Computed values

[N12] chalcopyrite ZnSiAs₂ (I-42d): conduction-band effective mass = 0.07 m_0
[HSE06] alpha-MoTe₂, +1.5% biaxial strain parallel to (11-20), zero out-of-plane strain (remark: doubtful): conduction-band effective mass = 0.52 m_0
[r2SCAN+D3(BJ)] triclinic C₄₆H₅₄Si₂ (P-1) (remark: doubtful: the cell isn't fully relaxed): conduction-band effective mass = 3.11 m_0
[mBEEF] CdI3 (C2), +0.8% biaxial strain in the (100) plane (remark: doubtful): conduction-band effective mass = 1.60 m_0
[rVV10] C6H6N4O2 (P-1), at 6 GPa (remark: doubtful: the cell isn't fully relaxed): conduction-band effective mass = 2.15 m_0
[GLLB-SC] Mg3TeSe2 (Immm), +1% biaxial strain in the (010) plane: conduction-band effective mass = 0.31 m_0
[MS2] Ca2NbBiO6 (R3): conduction-band effective mass = 1.53 m_0
[PBEsol] high tridymite (SiO₂), +1.2% shear, axes [1-100] and [0001]: conduction-band effective mass = 0.58 m_0 [expt.: SiO2 (amorphous): electron mass 0.5 m_e (film, tunnelling effective mass, thermally grown thin oxide, Fowler-Nordheim tunnelling)]
[PBEsol] trigonal Ba₃Mg₄Zn₂Sb₆ (P31m), ε = -2.4% along [11-20], all other strain components zero: conduction-band effective mass = 0.30 m_0
[HSE06] cubic SnS₂ (Fd-3m), +2.4% shear, axes [001] and [110]: conduction-band effective mass = 0.41 m_0
[r2SCAN] Ga2Al2P3Sb (R3m): conduction-band effective mass = 0.19 m_0
[r2SCAN] Pb2Hf2ZrO8 (C2/m), at 20 GPa (remark: doubtful): conduction-band effective mass = 1.17 m_0
[r2SCAN] Rb2TeBr2Cl2I2 (C2/m), -4.5% uniaxial strain along [010], other dimensions held (remark: doubtful): conduction-band effective mass = 0.45 m_0
[HSE06+D3(BJ)] monoclinic BaBiTe₂F (C2/m): conduction-band effective mass = 0.61 m_0
[TASK] monoclinic IrAuS₄ (P2/m), biaxially strained by +1.5% in the (001) plane: conduction-band effective mass = 0.52 m_0
[PBEsol] orthorhombic SrSnO3 (Pnma), +5.4% shear strain between [001] and [010]: conduction-band effective mass = 0.40 m_0